## L12 Co$_3$Ti (Pm$\bar{3}$m, No. 221), (001) plane strained biaxially by +1.5%
SOGGA results
lowest q = 0 optical phonon frequency ν$_{opt}$ (minus sign if imaginary): 186.8 cm-1

## PdTiGe (P6$_3$/mmc, No. 194)
GGA-PBEsol results
lowest q = 0 optical phonon frequency ν$_{opt}$ (minus sign if imaginary): 39.09 cm-1

## BiSbO3 (Pna21)
r²SCAN results
lowest q = 0 optical phonon frequency ν$_{opt}$ (minus sign if imaginary): 34.28 cm-1
average high-frequency dielectric constant: 4.940
long-wavelength index of refraction (isotropic average): 2.223

## VSbO$_5$ (C2/c, No. 15)
GGA-PBEsol results
lowest q = 0 optical phonon frequency ν$_{opt}$ (minus sign if imaginary): 22.95 cm-1
average high-frequency dielectric constant: 4.121
long-wavelength index of refraction (isotropic average): 2.030

## ZnFeCo$_2$ (P4/mmm, No. 123)
PET-OMat-S (machine-learned potential) results
lowest q = 0 optical phonon frequency ν$_{opt}$ (minus sign if imaginary): 91.93 cm-1

## Cd$_4$SSe$_2$Te (R3m, No. 160), (10$\bar{1}$0) plane strained biaxially by -1%
GGA-PBEsol results
lowest q = 0 optical phonon frequency ν$_{opt}$ (minus sign if imaginary): 22.56 cm-1

## Hg$_3$MgS$_2$Te$_2$ (R3m, No. 160)
GGA-PBEsol results
lowest q = 0 optical phonon frequency ν$_{opt}$ (minus sign if imaginary): 17.31 cm-1

## CuAgSi (F$\bar{4}$3m, No. 216)
SevenNet-l3i5 (machine-learned potential) results
lowest q = 0 optical phonon frequency ν$_{opt}$ (minus sign if imaginary): 119.6 cm-1

## cesium nitrate (CsNO$_3$) (Pmmn, No. 59)
r2SCAN+D3(BJ) results
lowest q = 0 optical phonon frequency ν$_{opt}$ (minus sign if imaginary): 44.32 cm-1
average high-frequency dielectric constant: 2.441
long-wavelength index of refraction (isotropic average): 1.562
experimental value: CsNO3 (hexagonal, P31): refractive index 1.55

## RbScMnCl6 (P312)
r²SCAN results
lowest q = 0 optical phonon frequency ν$_{opt}$ (minus sign if imaginary): 57.18 cm-1

## IrCr$_7$ (I4/mmm, No. 139)
PET-OMat-S (machine-learned potential) results
lowest q = 0 optical phonon frequency ν$_{opt}$ (minus sign if imaginary): 112.8 cm-1

## TlZnCsF$_4$ (I4mm, No. 107), ε_[001] = +3%, uniaxial
r²SCAN results
lowest q = 0 optical phonon frequency ν$_{opt}$ (minus sign if imaginary): 34.43 cm-1
average high-frequency dielectric constant: 2.741
long-wavelength index of refraction (isotropic average): 1.656
extraordinary minus ordinary refractive index: -0.048

## CoFeMn$_2$Ba$_2$P$_4$ (C222, No. 21)
r²SCAN results
lowest q = 0 optical phonon frequency ν$_{opt}$ (minus sign if imaginary): 86.54 cm-1

## ZnPtV$_4$ (P4/mmm, No. 123)
PET-OMat-S (machine-learned potential) results
lowest q = 0 optical phonon frequency ν$_{opt}$ (minus sign if imaginary): 30.04 cm-1

## IrRuZrSi$_2$ (I$\bar{4}$m2, No. 119)
GGA-PBEsol results
lowest q = 0 optical phonon frequency ν$_{opt}$ (minus sign if imaginary): 99.55 cm-1
e-ph resistivity at 300 K (I ∥ ab): 31.00 micro-ohm cm
phonon-limited resistivity along the c axis at 300 K: 14.77 micro-ohm cm
electron-phonon mass enhancement parameter λ: 0.403
mean free path of electrons at 300 K: 6.251 nm

## ordered In$_{0.5}$Ga$_{0.5}$At$_3$ (C2, No. 5)
r2SCAN+D3(BJ) results
lowest q = 0 optical phonon frequency ν$_{opt}$ (minus sign if imaginary): 30.86 cm-1

## Ag2CdI4 (I-42m)
LDA+SOC results
lowest q = 0 optical phonon frequency ν$_{opt}$ (minus sign if imaginary): 35.53 cm-1

## Al$_3$Ru$_4$Zr (P4/mmm, No. 123)
HSE results
lowest q = 0 optical phonon frequency ν$_{opt}$ (minus sign if imaginary): 145.0 cm-1

## ordered Mg$_{0.5}$Hg$_{0.5}$S (R3m, No. 160), pressurized to 4 GPa
r²SCAN results
lowest q = 0 optical phonon frequency ν$_{opt}$ (minus sign if imaginary): 36.61 cm-1
mean phonon thermal conductivity κ$_{ph}$ at a temperature of 300 K: 1.803 W/m-K
κ$_L$ perpendicular to c at 300 K: 2.471 W/m-K
c-axis lattice thermal conductivity at 300 K: 0.466 W/m-K
lattice thermal conductivity (κ$_{xx}$ + κ$_{yy}$ + κ$_{zz}$)/3 at 300 K with one isotope per element: 1.818 W/m-K

## TaRb$_2$FrO$_4$ (I$\bar{4}$2m, No. 121), with the lattice vectors of FrK$_2$TaO$_4$
HISS results
lowest q = 0 optical phonon frequency ν$_{opt}$ (minus sign if imaginary): -44.39 cm-1

## HgTl$_2$SiSe$_4$ (I$\bar{4}$2m, No. 121), under +3.6% shear between [110] and [001]
HSE results
lowest q = 0 optical phonon frequency ν$_{opt}$ (minus sign if imaginary): 14.91 cm-1

## GaSc$_2$Y$_2$N$_5$ (Immm, No. 71)
GGA-PBEsol results
lowest q = 0 optical phonon frequency ν$_{opt}$ (minus sign if imaginary): -187.8 cm-1

## wolframite-type scandium tantalate (P2/c, No. 13), (010) plane strained biaxially by -0.75%
GGA-PBEsol results
lowest q = 0 optical phonon frequency ν$_{opt}$ (minus sign if imaginary): 113.8 cm-1

## LuBaB$_2$O$_6$ (R$\bar{3}$, No. 148)
GGA-PBEsol results
lowest q = 0 optical phonon frequency ν$_{opt}$ (minus sign if imaginary): 50.15 cm-1